DFT results

Crystal  Functional  Remark  Effective work function [eV]
a-ZrO₂ with a Re₃Bi metal gate  r²SCAN  a learned potential made the glass; this method failed a lab check: effective work function on HfO₂  4.426